First-principles data

Q: What does DFT-r2SCAN give for the (100) surface plane of cubic RaHfO$_3$ (space group #221)?
A: The surface formation energy is 1.19 J/m2.

Q: What does DFT-r2SCAN give for tetragonal Ti$_2$Mn (space group #139)?
A: The net magnetic moment μ is 0.38 Bohr magnetons per atom.